Simulation summary

With DFT (r2SCAN), we obtain for trigonal ordered Mg₀.₁₂₅Zn₀.₈₇₅O (P3m1, no. 156) a compression modulus of 147 GPa. Calculations on tetragonal MnLiN₂ (I4̄2d, no. 122) with DFT (r2SCAN) yield a compression modulus of 98 GPa. With DFT (r2SCAN), we obtain for orthorhombic barium pentafluoroaluminate (P2₁2₁2₁, no. 19) a compression modulus of 46 GPa. Calculations on orthorhombic Cu₅Ni₃ (Cmmm, no. 65) with DFT (r2SCAN) yield a compression modulus of 186 GPa. With DFT (r2SCAN), we obtain for Cs2Ti2O5 (C2/m) a compression modulus of 59 GPa. With DFT (r2SCAN), we obtain for V12O29 (C2/m) a compression modulus of 80 GPa. With DFT (r2SCAN), we obtain for orthorhombic Al₃Cu₂Ba (Cmcm, no. 63) a compression modulus of 75 GPa. Calculations on tetragonal In₅NiPu (P4/mmm, no. 123) with DFT (r2SCAN) yield a compression modulus of 72 GPa. Calculations on trigonal V₅Rb₃O₁₄ (P31m, no. 157) with r2SCAN+rVV10 yield a compression modulus of 46 GPa. With DFT (r2SCAN), we obtain for trigonal Sc₂YS₃ (P3̄m1, no. 164) a compression modulus of 104 GPa. With r2SCAN+rVV10, we obtain for tetragonal ordered PbZr₀.₅Ti₀.₅O₃ (P4mm, no. 99) a compression modulus of 123 GPa. Experiment gives PbZr0.5Ti0.5O3 (alloy) a bulk modulus of 76 GPa (ceramic, sample possibly porous). With r2SCAN+rVV10, we obtain for tetragonal potassium tetracyanothallate(III) (I4₁/a, no. 88) a compression modulus of 14 GPa. With DFT (r2SCAN), we obtain for monoclinic PtNiGe₂ (P2₁/m, no. 11) a compression modulus of 155 GPa. Calculations on tetragonal PbSm₂Te (I4₁/amd, no. 141) with r2SCAN+rVV10 yield a compression modulus of 60 GPa. Calculations on rhombohedral CuRb₃Se₂ (R3̄c, no. 167) with r2SCAN+rVV10 yield a compression modulus of 19 GPa. Calculations on Ca(VO)2(PO4)2 (Fdd2) with r2SCAN+U yield a compression modulus of 124 GPa. With DFT (r2SCAN), we obtain for orthorhombic Tl₄Mg₄Pr₃ (Immm, no. 71) a compression modulus of 53 GPa. With r2SCAN+D4, we obtain for 1T-hafnium ditelluride (P3̄m1, no. 164) a compression modulus of 24 GPa. With DFT (r2SCAN), we obtain for tetragonal In₂CuTm (I4/mmm, no. 139) a compression modulus of 76 GPa. With DFT (r2SCAN), we obtain for orthorhombic Ga₂NiSc (Cmcm, no. 63) a compression modulus of 119 GPa. Calculations on CaNi6Si4 (P-6m2) with DFT (r2SCAN) yield a compression modulus of 172 GPa. Calculations on Li6CuIn12 (R-3) with r2SCAN+rVV10 yield a compression modulus of 42 GPa. Calculations on tetragonal Al₆MoZr (P4/mmm, no. 123) with DFT (r2SCAN) yield a compression modulus of 128 GPa. With DFT (r2SCAN), we obtain for tetragonal PdWTi₂ (P4/mmm, no. 123) a compression modulus of 183 GPa.